Simulation summary

Q: What does HSE06 give for YCo2Ge2 in #139?
A: The theoretical band gap is 0.00 eV.

Q: What does LDA give for a 2D sheet of MnTa2S6 in #12 (1-layer slab) (remark: doubtful: it includes the strain energy of another functional's geometry)?
A: The formation energy is -0.95 eV/atom.

Q: What does MACE-MPA-0 (machine-learned potential) give for O substituting for N (site 2 of 2) in Nb8CN3 in P-3m1 (1 in 12)?
A: The substitution energy is -0.04 eV.

Q: What does PBEsol give for a (110) thin film of CrRh4 (around 13 Å thick, {210} surface in the parent cubic setting, substitutional Ir on the outermost Rh sites)?
A: The work function is 4.95 eV.

Task: estimate the r2SCAN result for As_P in BSi2P in #122 (site fraction 1/16).
Answer: lattice constant a 4.974 Å, lattice constant c 9.872 Å, mean distance from the doped site to its 4 nearest neighbours 2.357 Å and change in volume per atom 0.411 %

Q: What does HSE06 give for Ga substituting for In in ScPtIn2 in Cmcm (1 in 16)?
A: The density of states within about 0.4 eV of the Fermi level is 0.330 states/eV per atom.

Q: What does PBEsol give for GaAl3BAs5 in #160?
A: The theoretical smallest direct gap is 0.197 eV.

Task: estimate the PBEsol result for W4Mo3C7 in #187.
Answer: formation energy -0.24 eV/atom

Q: What does vdW-DF-cx give for the (100) surface of D022 VPt3 in I4/mmm (3.8 Å film)?
A: The work function is 5.33 eV.

Q: What does PBEsol give for Mg3RuPd2Sn3(10-10) surface in #189 (13.1 Å thin film)?
A: The surface energy is 1.17 J/m2.

Task: estimate the HISS result for Mg_Ti (site 2 of 2) in Ti4InC2P in #187 (site fraction 1/16).
Answer: density of states within about 0.4 eV of the Fermi level 0.333 states/eV per atom

Task: estimate the BEEF-vdW result for a (001) slab of europium(II) hydride (EuH2) in #62 (3.5 Å thin film).
Answer: largest spin moment on one atom 6.636 μB

Task: estimate the HSE06 result for Sc3IrGa2Al3(10-10) surface in #189 (11.5 Å thin film).
Answer: theoretical band gap 0.00 eV

Q: What does PBEsol give for W7Co6 in #166?
A: The density of states within about 0.4 eV of the Fermi level is 0.892 states/eV per atom.

Q: What does GAM give for Mn substituting for Cr in RbCdCrCl6 in P312 (1 in 6)?
A: The net spin moment of the cell is 19 μB and the largest spin moment on one atom is 3.941 μB.

Q: What does BEEF-vdW give for a neutral Pb vacancy in Zr2PbC in P63/mmc (32-atom cell, from the pure elements) (remark: doubtful: it includes the strain energy of another functional's geometry)?
A: The formation energy is 1.73 eV.

Q: What does r2SCAN give for Mn_Co (12-fold site) in Co21B6Sn2 in #225 (site fraction 1/21) (remark: doubtful)?
A: The substitution energy is -0.65 eV.

Q: What does vdW-DF3-opt2 give for NaLiBeGeSe4 in #82 (remark: doubtful: the cell and its end members may not have kept one structure)?
A: The energy of mixing from Na2BeGeSe4 and Li2BeGeSe4 in the I-4 structure is 12.81 meV/atom.

Q: What does rVV10 give for a 2D sheet of Mo3S2Se3Te in #8 (2-layer) (remark: doubtful)?
A: The electron affinity is 3.77 eV.

Q: What does r2SCAN give for Zn3Cd5SeTe7 in Pmm2?
A: The volume is 31.8 Å³/atom.

Q: What does LDA give for Sr2Ag4TeS3 in #38?
A: The hole mass (harmonic mean over directions) is 0.719 m_e.

Task: estimate the SevenNet-l3i5 (machine-learned potential) result for Fe2Si8As3P5 in #1.
Answer: shear modulus (Hill average) 41.70 GPa, Young's modulus (Hill average) 109.4 GPa, highest zone-centre vibration of the computed cell 438.9 cm⁻¹, energy of mixing from FeSi4P4 and FeSi4As4 in the P1 structure 2.329 meV/atom, Poisson's ratio (Hill average) 0.312 and longitudinal speed of sound in a polycrystal 6.226 km/s

Task: estimate the HSE06 result for the (110) surface of Hf3Si in I-4 (7.6 Å film) (remark: doubtful: it includes the strain energy of another functional's geometry).
Answer: surface energy 2.05 J/m2

Q: What does r²SCAN-L give for Hf_Sn in stannite-type CZTS (site fraction 1/4) (remark: doubtful: it includes the strain energy of another functional's geometry)?
A: The substitution energy is -2.90 eV.